At the SOGGA level, the tetragonal Al2BaSi2 (101) surface (space group I4/mmm) (12.0 Å thick layer) shows a γ_surf of 0.93 J/m2.
At the GW (G₀W₀@r2SCAN) level, orthorhombic Al2BAs3 (space group Imm2) shows a computed electronic band gap of 1.47 eV.